Relaxed structures from a DFT study of these cases:
- RuO4 adsorbed on a full inhibitor layer of methanethiol (bound by MeSH → CH3S* + ½ H2; 6.2 per nm²) on bare TiN(100)
- the reaction RuO4 → RuO3* + O* at a full inhibitor layer of methanethiol (bound by MeSH → CH3S* + ½ H2; 6.2 per nm²) on bare TiN(100)
- the reaction RuO4 → RuO3* + O* at a full inhibitor layer of methanethiol (bound by MeSH → CH3S* + ½ H2; 6.2 per nm²), less one molecule per cell, on bare TiN(100)
- the reaction [CH2S]H* + RuO4 → [CH2S]ORuO2(OH)* at a full inhibitor layer of methanethiol (bound by MeSH → CH3S* + ½ H2; 6.2 per nm²), less one molecule per cell, on bare TiN(100)

They can include metastable forms and reference structures, such as a clean host or a free molecule. Learned potentials proposed many of the starting structures, and made any amorphous part.

A slab (C11H33N80O4RuS11Ti80), relaxed in r2SCAN+rVV10 with the first 80 atoms held:
220
Lattice="13.3585 0 0 0 13.3585 0 0 0 27.5" pbc="T T F"
N 0 0 6
N 6.679 0 6
Ti 4.676 0.668 6
Ti 11.355 0.668 6
N 2.672 1.336 6
N 9.351 1.336 6
Ti 0.668 2.004 6
Ti 7.347 2.004 6
N 5.343 2.672 6
N 12.023 2.672 6
Ti 3.34 3.34 6
Ti 10.019 3.34 6
N 1.336 4.008 6
N 8.015 4.008 6
Ti 6.011 4.676 6
Ti 12.691 4.676 6
N 4.008 5.343 6
N 10.687 5.343 6
Ti 2.004 6.011 6
Ti 8.683 6.011 6
N 0 6.679 6
N 6.679 6.679 6
Ti 4.676 7.347 6
Ti 11.355 7.347 6
N 2.672 8.015 6
N 9.351 8.015 6
Ti 0.668 8.683 6
Ti 7.347 8.683 6
N 5.343 9.351 6
N 12.023 9.351 6
Ti 3.34 10.019 6
Ti 10.019 10.019 6
N 1.336 10.687 6
N 8.015 10.687 6
Ti 6.011 11.355 6
Ti 12.691 11.355 6
N 4.008 12.023 6
N 10.687 12.023 6
Ti 2.004 12.691 6
Ti 8.683 12.691 6
Ti 0 0 8.112
Ti 6.679 0 8.112
N 4.676 0.668 8.112
N 11.355 0.668 8.112
Ti 2.672 1.336 8.112
Ti 9.351 1.336 8.112
N 0.668 2.004 8.112
N 7.347 2.004 8.112
Ti 5.343 2.672 8.112
Ti 12.023 2.672 8.112
N 3.34 3.34 8.112
N 10.019 3.34 8.112
Ti 1.336 4.008 8.112
Ti 8.015 4.008 8.112
N 6.011 4.676 8.112
N 12.691 4.676 8.112
Ti 4.008 5.343 8.112
Ti 10.687 5.343 8.112
N 2.004 6.011 8.112
N 8.683 6.011 8.112
Ti 0 6.679 8.112
Ti 6.679 6.679 8.112
N 4.676 7.347 8.112
N 11.355 7.347 8.112
Ti 2.672 8.015 8.112
Ti 9.351 8.015 8.112
N 0.668 8.683 8.112
N 7.347 8.683 8.112
Ti 5.343 9.351 8.112
Ti 12.023 9.351 8.112
N 3.34 10.019 8.112
N 10.019 10.019 8.112
Ti 1.336 10.687 8.112
Ti 8.015 10.687 8.112
N 6.011 11.355 8.112
N 12.691 11.355 8.112
Ti 4.008 12.023 8.112
Ti 10.687 12.023 8.112
N 2.004 12.691 8.112
N 8.683 12.691 8.112
N 6.682 0.006 10.234
Ti 11.356 0.624 10.235
Ti 4.633 0.697 10.21
N 9.359 1.335 10.245
Ti 0.674 1.994 10.247
Ti 7.348 2.027 10.204
Ti 3.346 3.329 10.24
Ti 10.045 3.403 10.231
Ti 6 4.733 10.225
N 10.691 5.343 10.175
Ti 8.699 5.98 10.246
N 6.684 6.693 10.237
N 9.359 8.015 10.249
Ti 7.342 8.677 10.227
Ti 3.343 10.013 10.244
Ti 10.013 10.063 10.247
Ti 6.026 11.349 10.22
Ti 12.671 11.337 10.242
N 10.699 12.011 10.224
Ti 8.727 12.633 10.199
N 2.663 1.341 10.28
N 5.352 2.694 10.26
N 12.019 2.664 10.271
N 1.341 3.998 10.277
N 8.004 4.008 10.25
Ti 12.671 4.674 10.254
N 3.995 5.362 10.268
Ti 1.988 6.022 10.256
N 13.352 6.665 10.257
Ti 11.358 7.287 10.255
Ti 4.67 7.38 10.254
N 2.672 8.017 10.283
Ti 0.682 8.66 10.25
N 12.016 9.33 10.273
N 5.353 9.364 10.258
N 1.336 10.679 10.284
N 8.013 10.679 10.261
N 4.005 12.034 10.267
Ti 1.991 12.704 10.251
N 13.351 13.348 10.253
Ti 6.695 0.017 12.198
Ti 9.377 1.28 12.227
N 7.399 1.938 12.24
N 5.985 4.759 12.238
Ti 9.356 7.988 12.226
N 8.701 12.687 12.221
N 4.722 0.728 12.253
N 11.3 0.656 12.29
N 0.621 1.965 12.293
N 3.405 3.35 12.325
N 9.975 3.369 12.259
Ti 7.989 3.97 12.316
N 12.739 4.605 12.297
N 1.952 5.992 12.296
N 8.702 5.979 12.267
N 11.293 7.322 12.347
N 4.706 7.417 12.303
N 0.641 8.639 12.313
N 7.396 8.658 12.25
N 3.404 10.045 12.278
N 9.958 10.031 12.287
N 12.694 11.307 12.291
N 6.018 11.44 12.282
N 1.966 12.688 12.325
Ti 13.321 0.01 12.356
Ti 5.36 2.7 12.366
Ti 11.973 2.767 12.361
Ti 1.379 3.926 12.386
Ti 4 5.414 12.365
Ti 13.314 6.602 12.391
Ti 12.051 9.347 12.387
Ti 5.387 9.388 12.357
Ti 1.387 10.641 12.387
Ti 3.992 12.098 12.36
Ti 2.685 1.326 12.712
Ti 6.717 6.671 12.657
Ti 2.675 8.015 12.736
Ti 8.005 10.728 12.674
Ti 10.761 11.898 12.964
Ti 10.494 5.394 13.357
O 6.994 6.535 14.383
S 6.488 3.42 14.484
S 3.806 0.058 14.576
S 1.673 2.647 14.61
S 10.774 3.264 14.65
S 3.174 6.375 14.572
H 9.274 9.066 14.616
S 2.349 9.689 14.587
S 6.615 9.68 14.552
S 8.935 12.181 14.65
S 12.652 12.702 14.614
O 9.537 5.965 14.737
S 12.549 6.516 14.696
S 11.531 9.975 14.679
H 7.616 1.301 14.846
H 10.516 7.858 15.107
H 3.838 3.574 15.196
C 10.195 8.89 15.186
H 5.076 7.672 15.363
H 6.085 11.891 15.417
H 1.789 12.351 15.391
C 7.045 2.006 15.457
H 0.386 4.613 15.601
H 0.446 8.555 15.575
H 11.155 0.876 15.703
C 2.971 3.204 15.743
H 4.785 10.708 15.696
C 5.864 10.863 15.701
C 4.374 6.962 15.794
C 2.64 12.857 15.843
C 12.16 0.511 15.898
H 12.863 1.342 15.917
H 6.179 1.492 15.875
C 0.157 5.624 15.933
Ru 8.065 6.138 15.927
C 1.267 9.168 15.94
H 1.089 6.166 16.082
H 4.928 6.1 16.17
H 9.952 9.087 16.227
H 7.683 2.388 16.254
H 2.285 0.367 16.399
H 3.277 2.363 16.365
C 11.228 3.511 16.391
H 2.573 4.003 16.368
H 0.858 10.062 16.41
C 9.16 11.627 16.364
H 8.593 10.716 16.544
H 3.159 12.175 16.516
H 12.288 3.365 16.577
H 3.827 7.43 16.613
H 10.216 11.45 16.561
H 10.927 4.52 16.67
H 1.864 8.611 16.663
H 6.256 10.66 16.697
O 8.113 7.616 16.784
O 7.913 4.729 16.861
H 12.945 5.602 16.859
H 12.185 13.339 16.851
H 10.65 2.799 16.979
H 8.787 12.423 17.008

A slab (C11H33N80O4RuS11Ti80), relaxed in r2SCAN+rVV10 with the first 80 atoms held:
220
Lattice="13.3585 0 0 0 13.3585 0 0 0 27.5" pbc="T T F"
N 0 0 6
N 6.679 0 6
Ti 4.676 0.668 6
Ti 11.355 0.668 6
N 2.672 1.336 6
N 9.351 1.336 6
Ti 0.668 2.004 6
Ti 7.347 2.004 6
N 5.343 2.672 6
N 12.023 2.672 6
Ti 3.34 3.34 6
Ti 10.019 3.34 6
N 1.336 4.008 6
N 8.015 4.008 6
Ti 6.011 4.676 6
Ti 12.691 4.676 6
N 4.008 5.343 6
N 10.687 5.343 6
Ti 2.004 6.011 6
Ti 8.683 6.011 6
N 0 6.679 6
N 6.679 6.679 6
Ti 4.676 7.347 6
Ti 11.355 7.347 6
N 2.672 8.015 6
N 9.351 8.015 6
Ti 0.668 8.683 6
Ti 7.347 8.683 6
N 5.343 9.351 6
N 12.023 9.351 6
Ti 3.34 10.019 6
Ti 10.019 10.019 6
N 1.336 10.687 6
N 8.015 10.687 6
Ti 6.011 11.355 6
Ti 12.691 11.355 6
N 4.008 12.023 6
N 10.687 12.023 6
Ti 2.004 12.691 6
Ti 8.683 12.691 6
Ti 0 0 8.112
Ti 6.679 0 8.112
N 4.676 0.668 8.112
N 11.355 0.668 8.112
Ti 2.672 1.336 8.112
Ti 9.351 1.336 8.112
N 0.668 2.004 8.112
N 7.347 2.004 8.112
Ti 5.343 2.672 8.112
Ti 12.023 2.672 8.112
N 3.34 3.34 8.112
N 10.019 3.34 8.112
Ti 1.336 4.008 8.112
Ti 8.015 4.008 8.112
N 6.011 4.676 8.112
N 12.691 4.676 8.112
Ti 4.008 5.343 8.112
Ti 10.687 5.343 8.112
N 2.004 6.011 8.112
N 8.683 6.011 8.112
Ti 0 6.679 8.112
Ti 6.679 6.679 8.112
N 4.676 7.347 8.112
N 11.355 7.347 8.112
Ti 2.672 8.015 8.112
Ti 9.351 8.015 8.112
N 0.668 8.683 8.112
N 7.347 8.683 8.112
Ti 5.343 9.351 8.112
Ti 12.023 9.351 8.112
N 3.34 10.019 8.112
N 10.019 10.019 8.112
Ti 1.336 10.687 8.112
Ti 8.015 10.687 8.112
N 6.011 11.355 8.112
N 12.691 11.355 8.112
Ti 4.008 12.023 8.112
Ti 10.687 12.023 8.112
N 2.004 12.691 8.112
N 8.683 12.691 8.112
N 6.681 0.013 10.241
Ti 11.35 0.6 10.204
Ti 4.636 0.702 10.212
N 9.353 1.332 10.236
Ti 0.713 1.975 10.216
Ti 7.355 2.047 10.215
N 12.022 2.654 10.244
Ti 3.354 3.338 10.245
Ti 9.996 3.381 10.217
Ti 6.039 4.724 10.248
Ti 12.679 4.679 10.234
Ti 1.999 6.021 10.223
N 6.684 6.69 10.228
Ti 11.301 7.345 10.243
N 9.349 8.017 10.237
Ti 7.385 8.64 10.238
Ti 3.325 10.008 10.227
Ti 12.669 11.348 10.234
Ti 5.998 11.357 10.236
N 10.694 12.002 10.205
Ti 2.004 12.686 10.246
Ti 8.73 12.654 10.193
N 0.001 13.344 10.239
N 2.675 1.336 10.281
N 5.358 2.699 10.26
N 1.335 3.997 10.267
N 8.015 4.022 10.291
N 10.683 5.343 10.286
N 4.008 5.355 10.269
Ti 8.689 5.999 10.309
N 13.335 6.672 10.267
Ti 4.665 7.372 10.253
N 2.67 8.015 10.268
Ti 0.68 8.655 10.251
N 12.022 9.341 10.262
N 5.355 9.359 10.255
Ti 10.022 10.045 10.253
N 1.331 10.675 10.283
N 8.01 10.682 10.274
N 4.004 12.032 10.259
Ti 6.677 0.007 12.21
N 11.306 0.627 12.246
Ti 9.358 1.25 12.229
Ti 12.008 2.662 12.213
N 1.937 5.992 12.248
N 7.36 8.687 12.223
N 8.694 12.682 12.236
N 4.722 0.731 12.26
N 0.639 1.954 12.258
N 7.407 1.967 12.289
N 10.044 3.283 12.254
N 3.401 3.358 12.319
N 12.688 4.585 12.31
N 6.001 4.745 12.267
N 8.701 6.001 12.315
N 4.668 7.404 12.304
N 11.299 7.386 12.273
N 0.657 8.623 12.314
Ti 5.35 9.402 12.307
N 3.388 10.036 12.264
N 10.004 10.07 12.325
Ti 8.033 10.731 12.345
N 5.997 11.428 12.322
N 12.707 11.358 12.266
N 1.959 12.674 12.331
Ti 0.004 13.324 12.344
Ti 5.372 2.708 12.36
Ti 1.365 3.934 12.363
Ti 3.966 5.4 12.364
Ti 13.339 6.637 12.363
Ti 11.989 9.356 12.368
Ti 1.384 10.608 12.389
Ti 3.995 12.094 12.357
Ti 2.689 1.338 12.697
Ti 8.034 3.967 12.679
Ti 10.7 5.332 12.69
Ti 6.671 6.7 12.702
Ti 2.675 7.992 12.736
Ti 9.327 8.051 12.717
Ti 10.814 12.023 13.027
O 6.797 6.831 14.376
O 9.095 8.133 14.418
H 12.433 2.359 14.455
S 2.958 6.276 14.547
S 3.766 0.028 14.571
S 1.698 2.641 14.585
S 6.345 3.461 14.551
S 9.608 4.156 14.619
S 12.102 6.398 14.553
S 2.419 9.59 14.6
S 6.616 9.832 14.62
S 12.102 10.314 14.59
S 12.567 13.275 14.689
H 10.833 1.593 14.833
S 9.238 12.591 14.783
H 7.421 1.327 15
C 11.908 1.569 15.011
H 13.201 4.333 15.21
H 3.807 3.626 15.268
H 5.736 11.932 15.324
H 1.743 12.272 15.301
H 0.581 8.308 15.523
C 6.886 2.078 15.585
C 12.793 5.204 15.721
C 2.941 3.199 15.77
H 4.989 6.092 15.811
H 4.428 7.76 15.756
C 6.054 11.028 15.844
C 2.57 12.785 15.787
H 9.56 6.168 15.927
C 4.109 6.725 15.863
Ru 7.634 8.233 15.874
C 1.379 8.929 15.927
H 6.008 1.62 16.042
C 9.079 5.192 16.007
H 7.997 5.312 15.979
H 10.265 9.615 15.986
C 11.348 9.559 16.036
H 12.091 1.817 16.058
H 11.641 8.511 16.085
H 2.176 0.277 16.345
H 0.241 5.694 16.269
H 3.257 2.342 16.366
H 7.554 2.457 16.36
H 2.487 3.952 16.414
H 12.01 4.894 16.414
H 5.217 10.605 16.399
H 0.948 9.765 16.476
H 6.894 11.235 16.506
H 3.081 12.096 16.46
C 9.809 12.532 16.504
H 2.012 8.338 16.589
H 10.895 12.602 16.555
H 3.613 6.589 16.825
O 8.54 9.406 16.767
H 9.38 4.703 16.934
O 6.638 7.331 16.906
H 11.705 10.099 16.914
H 9.474 11.593 16.945
H 9.354 0.01 17.036

A slab (C11H33N80O4RuS11Ti80), relaxed in r2SCAN+rVV10 with the first 80 atoms held:
220
Lattice="13.3585 0 0 0 13.3585 0 0 0 27.5" pbc="T T F"
N 0 0 6
N 6.679 0 6
Ti 4.676 0.668 6
Ti 11.355 0.668 6
N 2.672 1.336 6
N 9.351 1.336 6
Ti 0.668 2.004 6
Ti 7.347 2.004 6
N 5.343 2.672 6
N 12.023 2.672 6
Ti 3.34 3.34 6
Ti 10.019 3.34 6
N 1.336 4.008 6
N 8.015 4.008 6
Ti 6.011 4.676 6
Ti 12.691 4.676 6
N 4.008 5.343 6
N 10.687 5.343 6
Ti 2.004 6.011 6
Ti 8.683 6.011 6
N 0 6.679 6
N 6.679 6.679 6
Ti 4.676 7.347 6
Ti 11.355 7.347 6
N 2.672 8.015 6
N 9.351 8.015 6
Ti 0.668 8.683 6
Ti 7.347 8.683 6
N 5.343 9.351 6
N 12.023 9.351 6
Ti 3.34 10.019 6
Ti 10.019 10.019 6
N 1.336 10.687 6
N 8.015 10.687 6
Ti 6.011 11.355 6
Ti 12.691 11.355 6
N 4.008 12.023 6
N 10.687 12.023 6
Ti 2.004 12.691 6
Ti 8.683 12.691 6
Ti 0 0 8.112
Ti 6.679 0 8.112
N 4.676 0.668 8.112
N 11.355 0.668 8.112
Ti 2.672 1.336 8.112
Ti 9.351 1.336 8.112
N 0.668 2.004 8.112
N 7.347 2.004 8.112
Ti 5.343 2.672 8.112
Ti 12.023 2.672 8.112
N 3.34 3.34 8.112
N 10.019 3.34 8.112
Ti 1.336 4.008 8.112
Ti 8.015 4.008 8.112
N 6.011 4.676 8.112
N 12.691 4.676 8.112
Ti 4.008 5.343 8.112
Ti 10.687 5.343 8.112
N 2.004 6.011 8.112
N 8.683 6.011 8.112
Ti 0 6.679 8.112
Ti 6.679 6.679 8.112
N 4.676 7.347 8.112
N 11.355 7.347 8.112
Ti 2.672 8.015 8.112
Ti 9.351 8.015 8.112
N 0.668 8.683 8.112
N 7.347 8.683 8.112
Ti 5.343 9.351 8.112
Ti 12.023 9.351 8.112
N 3.34 10.019 8.112
N 10.019 10.019 8.112
Ti 1.336 10.687 8.112
Ti 8.015 10.687 8.112
N 6.011 11.355 8.112
N 12.691 11.355 8.112
Ti 4.008 12.023 8.112
Ti 10.687 12.023 8.112
N 2.004 12.691 8.112
N 8.683 12.691 8.112
N 6.683 0.016 10.238
Ti 11.353 0.598 10.212
Ti 4.632 0.702 10.212
N 9.356 1.328 10.234
Ti 0.705 1.975 10.224
Ti 7.353 2.053 10.209
N 12.024 2.652 10.246
Ti 3.348 3.341 10.248
Ti 10.011 3.395 10.18
Ti 6.02 4.724 10.24
Ti 12.68 4.681 10.226
N 10.687 5.347 10.234
Ti 1.992 6.022 10.245
Ti 11.349 7.314 10.233
Ti 0.684 8.656 10.246
Ti 7.346 8.679 10.235
Ti 3.342 10.014 10.242
Ti 10.007 10.067 10.249
Ti 12.678 11.336 10.237
Ti 6.024 11.352 10.221
N 10.698 12.006 10.226
Ti 8.719 12.635 10.197
Ti 1.992 12.695 10.248
N 13.354 13.341 10.246
N 2.671 1.339 10.283
N 5.354 2.698 10.258
N 1.336 3.997 10.272
N 8.008 4.014 10.287
N 4.001 5.36 10.275
Ti 8.683 5.97 10.257
N 6.685 6.693 10.256
N 13.348 6.668 10.256
Ti 4.666 7.374 10.253
N 2.672 8.018 10.282
N 9.352 8.012 10.266
N 12.016 9.336 10.264
N 5.352 9.364 10.258
N 1.337 10.676 10.279
N 8.009 10.681 10.265
N 4.005 12.036 10.265
Ti 6.692 0.019 12.2
Ti 9.374 1.289 12.211
Ti 11.993 2.688 12.223
N 10.027 3.334 12.151
N 8.7 12.697 12.219
N 4.724 0.734 12.256
N 11.304 0.655 12.293
N 0.62 1.955 12.268
N 7.411 1.957 12.269
N 3.396 3.359 12.331
N 12.665 4.595 12.292
N 6.004 4.751 12.253
N 1.94 5.984 12.283
N 8.728 5.97 12.327
N 11.307 7.341 12.293
N 4.689 7.413 12.31
Ti 9.352 7.992 12.257
N 0.634 8.628 12.325
N 7.392 8.664 12.259
N 3.401 10.048 12.287
N 9.95 10.037 12.286
N 12.698 11.316 12.296
N 6.012 11.456 12.273
N 1.961 12.679 12.328
Ti 5.367 2.714 12.358
Ti 1.37 3.929 12.37
Ti 3.967 5.415 12.373
Ti 13.305 6.625 12.369
Ti 5.371 9.394 12.352
Ti 12.051 9.364 12.364
Ti 1.389 10.634 12.383
Ti 3.989 12.101 12.36
Ti 13.325 13.338 12.355
Ti 8.052 3.959 12.581
Ti 6.681 6.675 12.615
Ti 2.68 1.331 12.698
Ti 2.664 8.016 12.731
Ti 8.001 10.73 12.665
Ti 10.683 5.312 12.84
Ti 10.753 11.926 12.959
O 6.766 6.632 14.395
S 6.388 3.446 14.515
S 9.969 3.592 14.536
S 6.577 9.726 14.524
S 3.778 0.049 14.571
S 1.657 2.632 14.582
S 12.206 6.327 14.618
S 3.043 6.375 14.583
H 10.254 7.977 14.576
S 2.297 9.657 14.595
S 11.538 10.02 14.652
S 8.927 12.192 14.652
S 12.564 12.842 14.653
H 9.204 9.411 14.851
H 7.575 1.38 14.989
H 11.324 1.53 15.013
C 10.163 8.942 15.07
H 3.773 3.63 15.223
O 9.176 6.379 15.318
H 12.807 4.122 15.432
H 0.395 8.4 15.423
H 6.079 11.93 15.425
H 1.745 12.35 15.355
C 6.879 2.029 15.526
H 4.86 7.718 15.467
C 11.973 0.891 15.613
C 2.923 3.195 15.746
C 13.017 5.148 15.728
H 0.733 5.326 15.692
H 4.778 10.749 15.715
C 5.858 10.899 15.698
H 5.986 1.46 15.789
C 2.595 12.845 15.818
C 4.175 6.972 15.865
C 1.159 9.039 15.861
H 12.832 1.467 15.959
Ru 7.588 6.604 16.07
H 10.191 8.722 16.137
H 4.738 6.118 16.244
H 3.263 2.342 16.332
C 9.971 3.899 16.323
H 0.678 9.892 16.339
H 2.239 0.352 16.379
H 7.359 2.402 16.43
H 2.484 3.944 16.406
C 9.174 11.609 16.357
H 11.408 0.511 16.465
H 10.431 4.859 16.535
H 8.636 10.678 16.531
H 10.237 11.459 16.545
H 3.1 12.152 16.491
H 1.735 8.478 16.596
H 8.947 3.918 16.69
H 12.649 5.323 16.738
H 3.588 7.405 16.674
H 6.273 10.671 16.68
H 10.524 3.081 16.789
O 7.597 8.123 16.841
O 7.155 5.203 16.937
H 8.783 12.384 17.018

A slab (C11H33N80O4RuS11Ti80), relaxed in r2SCAN+rVV10 with the first 80 atoms held:
220
Lattice="13.3585 0 0 0 13.3585 0 0 0 27.5" pbc="T T F"
N 0 0 6
N 6.679 0 6
Ti 4.676 0.668 6
Ti 11.355 0.668 6
N 2.672 1.336 6
N 9.351 1.336 6
Ti 0.668 2.004 6
Ti 7.347 2.004 6
N 5.343 2.672 6
N 12.023 2.672 6
Ti 3.34 3.34 6
Ti 10.019 3.34 6
N 1.336 4.008 6
N 8.015 4.008 6
Ti 6.011 4.676 6
Ti 12.691 4.676 6
N 4.008 5.343 6
N 10.687 5.343 6
Ti 2.004 6.011 6
Ti 8.683 6.011 6
N 0 6.679 6
N 6.679 6.679 6
Ti 4.676 7.347 6
Ti 11.355 7.347 6
N 2.672 8.015 6
N 9.351 8.015 6
Ti 0.668 8.683 6
Ti 7.347 8.683 6
N 5.343 9.351 6
N 12.023 9.351 6
Ti 3.34 10.019 6
Ti 10.019 10.019 6
N 1.336 10.687 6
N 8.015 10.687 6
Ti 6.011 11.355 6
Ti 12.691 11.355 6
N 4.008 12.023 6
N 10.687 12.023 6
Ti 2.004 12.691 6
Ti 8.683 12.691 6
Ti 0 0 8.112
Ti 6.679 0 8.112
N 4.676 0.668 8.112
N 11.355 0.668 8.112
Ti 2.672 1.336 8.112
Ti 9.351 1.336 8.112
N 0.668 2.004 8.112
N 7.347 2.004 8.112
Ti 5.343 2.672 8.112
Ti 12.023 2.672 8.112
N 3.34 3.34 8.112
N 10.019 3.34 8.112
Ti 1.336 4.008 8.112
Ti 8.015 4.008 8.112
N 6.011 4.676 8.112
N 12.691 4.676 8.112
Ti 4.008 5.343 8.112
Ti 10.687 5.343 8.112
N 2.004 6.011 8.112
N 8.683 6.011 8.112
Ti 0 6.679 8.112
Ti 6.679 6.679 8.112
N 4.676 7.347 8.112
N 11.355 7.347 8.112
Ti 2.672 8.015 8.112
Ti 9.351 8.015 8.112
N 0.668 8.683 8.112
N 7.347 8.683 8.112
Ti 5.343 9.351 8.112
Ti 12.023 9.351 8.112
N 3.34 10.019 8.112
N 10.019 10.019 8.112
Ti 1.336 10.687 8.112
Ti 8.015 10.687 8.112
N 6.011 11.355 8.112
N 12.691 11.355 8.112
Ti 4.008 12.023 8.112
Ti 10.687 12.023 8.112
N 2.004 12.691 8.112
N 8.683 12.691 8.112
N 6.681 0.018 10.246
Ti 11.348 0.599 10.21
Ti 4.634 0.711 10.216
N 9.353 1.327 10.245
Ti 0.711 1.974 10.224
Ti 7.366 2.052 10.219
Ti 3.346 3.341 10.245
Ti 10.004 3.364 10.225
Ti 6.013 4.677 10.214
Ti 12.672 4.674 10.242
Ti 1.989 6.015 10.243
Ti 8.713 5.953 10.228
N 6.681 6.689 10.241
Ti 11.36 7.334 10.216
Ti 4.63 7.383 10.232
N 9.352 8.016 10.243
Ti 7.345 8.714 10.186
Ti 3.343 10.017 10.24
Ti 10.033 10.077 10.228
Ti 12.682 11.343 10.24
Ti 5.991 11.366 10.222
N 10.7 12.01 10.216
Ti 8.721 12.648 10.194
Ti 2.001 12.689 10.245
N 0 13.342 10.244
N 2.672 1.338 10.281
N 12.023 2.65 10.252
N 5.355 2.687 10.25
N 1.333 3.998 10.272
N 8.016 4.013 10.289
N 10.691 5.337 10.286
N 4.002 5.358 10.265
N 13.349 6.669 10.263
N 2.664 8.017 10.287
Ti 0.685 8.665 10.258
N 12.024 9.345 10.26
N 5.348 9.366 10.259
N 1.337 10.677 10.283
N 8.006 10.691 10.272
N 4.002 12.04 10.263
Ti 6.676 0.014 12.214
Ti 12.009 2.659 12.223
Ti 6.678 6.686 12.207
Ti 9.345 8.009 12.208
N 7.386 8.644 12.199
N 8.689 12.665 12.225
N 11.304 0.635 12.251
N 4.719 0.734 12.255
Ti 9.358 1.253 12.252
N 0.639 1.953 12.27
N 7.401 1.968 12.304
Ti 5.374 2.726 12.35
N 10.046 3.277 12.28
N 3.401 3.361 12.322
N 12.687 4.588 12.322
N 6.007 4.755 12.255
N 1.944 5.992 12.294
N 8.671 6.049 12.348
N 4.717 7.408 12.311
N 11.303 7.38 12.256
N 0.635 8.636 12.331
N 3.407 10.046 12.282
N 9.971 10.047 12.305
N 12.707 11.338 12.311
N 5.989 11.449 12.287
N 1.963 12.68 12.333
Ti 13.356 13.314 12.349
Ti 1.365 3.941 12.37
Ti 3.968 5.396 12.372
Ti 13.324 6.656 12.364
Ti 5.382 9.403 12.365
Ti 12.006 9.387 12.372
Ti 1.385 10.615 12.389
Ti 8.01 10.701 12.408
Ti 3.995 12.097 12.367
Ti 2.688 1.341 12.71
Ti 8.023 3.986 12.652
Ti 10.7 5.346 12.675
Ti 2.697 8.005 12.707
Ti 10.756 12.012 12.999
H 12.468 2.281 14.51
S 6.324 3.532 14.54
S 6.775 9.668 14.474
S 3.795 0.039 14.574
S 1.697 2.657 14.593
S 9.511 4.335 14.624
S 3.2 6.35 14.575
S 12.08 6.419 14.552
S 2.324 9.611 14.592
H 9.518 8.968 14.696
S 11.615 10.203 14.666
S 9.173 12.718 14.732
S 12.546 13.201 14.677
H 10.843 1.554 14.862
H 5.38 7.315 15.043
H 7.372 1.415 15.086
C 11.916 1.499 15.051
H 8.41 6.446 15.092
H 13.161 4.354 15.23
H 5.882 11.793 15.219
H 3.811 3.623 15.284
H 1.76 12.332 15.344
H 0.384 8.386 15.377
C 10.259 9.296 15.433
C 6.874 2.209 15.644
C 4.562 6.898 15.631
C 12.743 5.224 15.736
C 8.829 5.633 15.688
C 6.114 10.836 15.685
C 2.935 3.215 15.785
C 1.211 8.921 15.842
C 2.622 12.799 15.814
H 10.67 8.43 15.948
H 12.099 1.713 16.105
H 9.747 9.944 16.144
H 5.204 10.411 16.112
H 6.004 1.798 16.156
H 4.929 6.046 16.201
H 8.034 5.208 16.299
H 0.175 5.716 16.304
H 9.616 6.028 16.33
H 4.21 7.67 16.316
H 2.282 0.285 16.415
H 3.231 2.363 16.397
H 7.574 2.62 16.373
H 2.485 3.985 16.412
H 11.945 4.912 16.41
H 0.814 9.738 16.444
H 3.133 12.072 16.445
H 1.785 8.238 16.468
H 6.858 10.969 16.47
H 10.772 12.298 16.512
C 9.761 12.698 16.452
H 9.745 0.359 16.841
H 9.083 12.081 17.044
O 6.97 7.73 17.287
O 8.278 10.051 18.096
O 9.581 7.59 18.217
Ru 8.081 8.38 18.408
O 7.5 8.152 19.985
